Calculated properties

bixbyite indium oxide, Tc_In defect, charge +2, spin 1, on the In site with 6 O at a mean 2.19 Å, about C2 symmetry, nucleus: In with 6 O at 2.10 to 2.32 Å, 3.87 Å from the atom with the most spin, mean of 2 alike; DD-PBE0 on HSE06 geometries (remark: the isotropic part lacks core polarization); ¹¹⁵In isotropic hyperfine constant 10.2 MHz; axial hyperfine parameter b for indium-115 (with A∥ = a + 2b) 0.42 MHz